- hydroxylated α-cristobalite SiO₂(101) with 4.9 single silanols per nm², reaction O-H* + RuCpEt(CO)2 → O-Ru(C5H5)(CO)2* + C2H6 (first ligand exchange), 1.63 nm² surface cell: RPBE//r²SCAN+rVV10 (remark: r2SCAN+rVV10 missed its lab check on barriers) activation barrier from the adsorbed state 1.43 eV, ETS − E(separated reactants) 1.70 eV, Ea,rev (from adsorbed products) 1.58 eV, overall activation energy, largest rise from any state to a later one, with desorption included 1.70 eV
- H-terminated Si(100)-(2×1), one H per dimer atom, etch step (*Si)2(*SiH)SiH + Cl2(g) → (*Si)2SiHCl + *SiHCl (Cl2 breaking the Si-Si dimer bond), 1.18 nm² surface cell: HSE06-D3(BJ)//r²SCAN+rVV10 with a ωB97M-V cluster correction (remark: r2SCAN+rVV10 missed its lab check on barriers; a lower path may exist) intrinsic activation energy (relative to the adsorbed reactant) 0.84 eV, ETS − E_separated reactants 0.63 eV, Ea,rev 4.23 eV, overall barrier (largest rise from any state to a later one) 0.84 eV
- otherwise clean Si(001)-2×1 with one Ge atom occupying the closest equivalent top site that is not bonded to the site, reaction H* + H* → H2(g) (recombinative desorption) at neighbouring atoms of two dimers in one row (Si-H and Si-H), 2.36 nm² surface cell: r²SCAN+rVV10 (remark: this method missed its lab check on barriers; a bare dimer is flat rather than buckled in some state) activation barrier 2.26 eV, Ea,rev (from adsorbed products) 0.13 eV